Task: estimate the LDA result for the MoN2V (11-20) surface (No. 187) (5.6 Å thick).
Answer: density of electronic states g(E) within roughly 0.2 eV on either side of the Fermi level 0.712 states/eV per atom

Task: estimate the PBE+D4 result for the Ag2AlCu2 (110) surface (No. 107) (8.4 Å thick).
Answer: density of electronic states g(E) within roughly 0.2 eV on either side of the Fermi level 0.376 states/eV per atom

Task: estimate the PBE+D3(BJ) result for a nanosheet of NbSTe (No. 160) (3-layer stack).
Answer: density of electronic states g(E) within roughly 0.2 eV on either side of the Fermi level 1.072 states/eV per atom

Task: estimate the revPBE result for the ordered Zr0.5Ti0.5N (100) surface (No. 59) (7.7 Å thick).
Answer: density of electronic states g(E) within roughly 0.2 eV on either side of the Fermi level 0.415 states/eV per atom

Task: estimate the PBE result for the D023-Ga3Zr (100) surface (No. 139) (6.0 Å thick).
Answer: density of electronic states g(E) within roughly 0.2 eV on either side of the Fermi level 0.522 states/eV per atom

Q: What does PBE give for the (110) surface of Li2GaPTe (P4/mmm) (7.6 Å film) (remark: doubtful)?
A: The density of electronic states g(E) within roughly 0.2 eV on either side of the Fermi level is 0.347 states/eV per atom.

Experiment gives CoPd (phase not stated) an ordered moment of 1.97 μB (for Co, neutron diffraction).
Q: What does BLYP give for CoPd (No. 12)?
A: The density of electronic states g(E) within roughly 0.2 eV on either side of the Fermi level is 1.144 states/eV per atom, the average electron speed at the Fermi level is 2.734 10⁵ m/s, the spin polarization ratio near the Fermi energy is -79.12 % and the maximum site-projected spin moment is 1.848 μB.

Q: What does PBE give for the CoGe2Pt (100) surface (No. 31) (7.2 Å thick)?
A: The density of electronic states g(E) within roughly 0.2 eV on either side of the Fermi level is 0.757 states/eV per atom.

Q: What does AM05 give for CoFe4 (No. 139)?
A: The density of electronic states g(E) within roughly 0.2 eV on either side of the Fermi level is 0.598 states/eV per atom, the spin polarization ratio near the Fermi energy is 16.04 % and the maximum site-projected spin moment is 2.628 μB.

Task: estimate the PBEsol result for a sheet of TaSnTe4 (P2/m) (1 layer) (remark: doubtful: the k-mesh, or the interpolation on it, may be too coarse).
Answer: density of electronic states g(E) within roughly 0.2 eV on either side of the Fermi level 0.263 states/eV per atom

Task: estimate the r²SCAN result for the BaGeIn2Si (100) surface (No. 107) (9.2 Å thick).
Answer: density of electronic states g(E) within roughly 0.2 eV on either side of the Fermi level 0.459 states/eV per atom

Task: estimate the PW91 result for the GeSiTi (110) surface (No. 22) (8.4 Å thick).
Answer: density of electronic states g(E) within roughly 0.2 eV on either side of the Fermi level 0.565 states/eV per atom